Computed values

* InAu5Ba12 (Immm): DFT-r2SCAN electrons per atom (filled shells, In 5p) 3.5, band centre from the Fermi level (filled shells, In 5p) -0.69 eV
* RuSr2LiO6 (P2_1/c): DFT-r2SCAN states at the Fermi level per eV per atom of its element (Sr 4d) 0.073, states at the Fermi level per eV per atom of its element (Ru 4d) 1.46, states at the Fermi level per eV per atom of its element (O 2p) 0.33
* Ca2NaSbBr8 (P2/m): r2SCAN+rVV10 shifted to the HSE06 gap refractive index at 589 nm (at 26° from a) 2.11, refractive index at 589 nm (along b) 2.13, refractive index at 589 nm (at 26° from c) 2.13
* CrCaRbCl6 (P-31c): r2SCAN+U+rVV10 site moments (Cr) 2.75 μB